First-principles data

Crystal	Symmetry	Case	Method	Remark	Result
SrLa$_3$Al$_8$	Cm, monoclinic	-	AM05	-	density of states within about 0.4 eV of the Fermi level 0.571 states/eV per atom
Mg$_2$PdGa$_8$	P4/mmm, tetragonal	neutral Ga vacancy (VGa) (site 2 of 3), simulation box of 33 atoms	r2SCAN meta-GGA	-	density of states within about 0.4 eV of the Fermi level 0.331 states/eV per atom
Sr$_2$BeP$_2$	Cmc2$_1$, orthorhombic	neutral Li in an interstitial position (Li$_\text{i}$), pure-element reservoirs, 30-atom supercell	SCAN+rVV10	doubtful: it includes the strain energy of another functional's geometry	formation energy 0.1 eV
PrCd$_2$	P6/mmm, hexagonal	-	DFT (PBEsol)	-	magnetic moment 0.9 μB per atom
MnFe$_3$Ni$_2$(110)	P4mm, tetragonal	4.0 Å thick layer	HSE12s	-	magnetic moment 2.7 μB per atom
Bi$_3$TaO$_7$	C222$_1$, orthorhombic	neutral Ta vacancy (VTa), simulation box of 44 atoms	DFT (PBEsol)	-	net spin moment of the cell 1 μB; largest spin moment on one atom 0.118 μB
SbAsTe3	C2/m	-	HSE06+D3	-	calculated smallest direct gap 0.585 eV
CdHg$_6$SeS$_6$	Imm2, orthorhombic	-	r2SCAN-L	-	calculated band gap 0.0 eV